First-principles data

At the r2SCAN+U level, Fe2P2O7 (space group C2/m) shows an average atomic basin volume of iron from Bader analysis of 10.5 Å³, an average atomic basin volume of phosphorus from Bader analysis of 2.7 Å³ and an average atomic basin volume of oxygen from Bader analysis of 13.7 Å³.
According to r²SCAN, CeMg2Ni9 (space group R-3m) has an average atomic basin volume of cerium from Bader analysis of 17.8 Å³, an average atomic basin volume of magnesium from Bader analysis of 5.7 Å³ and an average atomic basin volume of nickel from Bader analysis of 14.2 Å³.
At the r2SCAN+rVV10 level, K₃Po₂S (space group P6̄2m) shows an average atomic basin volume of potassium from Bader analysis of 24.0 Å³, an average atomic basin volume of polonium from Bader analysis of 59.3 Å³ and an average atomic basin volume of sulfur from Bader analysis of 39.8 Å³.
According to r²SCAN, RbPdF₃ (space group Pm3̄m) has an average atomic basin volume of rubidium from Bader analysis of 24.0 Å³, an average atomic basin volume of palladium from Bader analysis of 14.0 Å³ and an average atomic basin volume of fluorine from Bader analysis of 13.8 Å³.
At the r2SCAN+rVV10 level, BaMnSe₃ (space group C2/c) shows an average atomic basin volume of barium from Bader analysis of 26.9 Å³, an average atomic basin volume of manganese from Bader analysis of 10.1 Å³ and an average atomic basin volume of selenium from Bader analysis of 29.6 Å³.
According to r²SCAN, TiZn₅ (space group Cmmm) has an average atomic basin volume of titanium from Bader analysis of 11.2 Å³ and an average atomic basin volume of zinc from Bader analysis of 15.1 Å³.
According to r²SCAN, La₄RhSn₂ (space group P2₁/m) has an average atomic basin volume of lanthanum from Bader analysis of 27.7 Å³, an average atomic basin volume of rhodium from Bader analysis of 28.1 Å³ and an average atomic basin volume of tin from Bader analysis of 43.4 Å³.
According to r²SCAN, Sc₃MgZn₄ (space group I4/mmm) has an average atomic basin volume of scandium from Bader analysis of 12.3 Å³, an average atomic basin volume of magnesium from Bader analysis of 6.2 Å³ and an average atomic basin volume of zinc from Bader analysis of 25.1 Å³.
According to r²SCAN, Mo₂As₃ (space group C2/m) has an average atomic basin volume of molybdenum from Bader analysis of 14.6 Å³ and an average atomic basin volume of arsenic from Bader analysis of 19.4 Å³.
At the r²SCAN level, Nb₃CoC (space group Cmcm) shows an average atomic basin volume of niobium from Bader analysis of 14.4 Å³, an average atomic basin volume of cobalt from Bader analysis of 16.7 Å³ and an average atomic basin volume of carbon from Bader analysis of 11.3 Å³.
At the r2SCAN+rVV10 level, LiNb6Cl19 (space group Pmma) shows an average atomic basin volume of lithium from Bader analysis of 3.4 Å³, an average atomic basin volume of niobium from Bader analysis of 12.7 Å³ and an average atomic basin volume of chlorine from Bader analysis of 26.8 Å³.
At the r²SCAN level, Cs₂La₂CeO₆ (space group C2/m) shows an average atomic basin volume of cesium from Bader analysis of 35.1 Å³, an average atomic basin volume of lanthanum from Bader analysis of 19.9 Å³, an average atomic basin volume of cerium from Bader analysis of 16.6 Å³ and an average atomic basin volume of oxygen from Bader analysis of 17.9 Å³.
At the r2SCAN+U level, Fe5Cr(PO4)6 (space group R3) shows an average atomic basin volume of iron from Bader analysis of 8.0 Å³, an average atomic basin volume of chromium from Bader analysis of 7.6 Å³, an average atomic basin volume of phosphorus from Bader analysis of 2.8 Å³ and an average atomic basin volume of oxygen from Bader analysis of 14.9 Å³.
According to r²SCAN, Sr₅Zn₄In (space group P4/mmm) has an average atomic basin volume of strontium from Bader analysis of 22.1 Å³, an average atomic basin volume of zinc from Bader analysis of 36.8 Å³ and an average atomic basin volume of indium from Bader analysis of 43.8 Å³.
According to r2SCAN+rVV10, KScIn₂Cl₆ (space group R3̄) has an average atomic basin volume of potassium from Bader analysis of 21.3 Å³, an average atomic basin volume of scandium from Bader analysis of 9.5 Å³, an average atomic basin volume of indium from Bader analysis of 33.9 Å³ and an average atomic basin volume of chlorine from Bader analysis of 32.0 Å³.
At the r²SCAN level, CoCrN2 (space group R3m) shows an average atomic basin volume of cobalt from Bader analysis of 9.6 Å³, an average atomic basin volume of chromium from Bader analysis of 8.7 Å³ and an average atomic basin volume of nitrogen from Bader analysis of 11.4 Å³.